Computed values

compound  symmetry  method  formation energy from the elements [eV per atom]
monoclinic NiCoCu2O4  C2/c  PBE+U  -1.03